crystal	theory	remark	200 °C forward rate constant per site at unit coverages, log10(k/s⁻¹)	300 °C forward rate constant per site at unit coverages, log10(k/s⁻¹)	400 °C forward rate constant per site at unit coverages, log10(k/s⁻¹)	log10 of the reverse rate coefficient in s⁻¹ per surface site at 300 °C, for unit coverages of the reacting species
reaction CH2C(O)CC(C)O* + O* → CHC(O)CC(C)O* + OH* on the Mo(321) surface	harmonic transition-state theory on optB88-vdW//rev-vdW-DF2	the same calculation in rev-vdW-DF2 missed its lab check on barriers	1.3	3.3	4.8	4.6